{"formula": "gamma-Si3N4", "sg": "Fd-3m", "case": "-0.8% biaxial strain in the (110) plane", "xc": "GFN1-xTB (tight binding)", "theoretical band gap [eV]": 4.47, "experiment": "unstrained Si3N4 (γ, spinel, Fd-3m): band gap = 5.05 eV"}